First-principles data

| Crystal | Space group | Functional | Result |
|---|---|---|---|
| Li2CdS2 | P-3m1 | r²SCAN+rVV10 | hole Fröhlich coupling constant α 2.46; large hole polaron binding energy 95.6 meV; average LO phonon energy 37 meV; static dielectric constant used in the polaron calculation 13.9 |
| RbGeBrF₃ | P1 | r²SCAN | hole Fröhlich coupling constant α 13.09; average LO phonon energy 24 meV; high-frequency relative permittivity used in polaron modelling 2.65; static dielectric constant used in the polaron calculation 6.6 |
| beryllium chromate | I4̄ | r²SCAN | hole Fröhlich coupling constant α 3.80; average LO phonon energy 107 meV; high-frequency relative permittivity used in polaron modelling 3.12; static dielectric constant used in the polaron calculation 5.7 |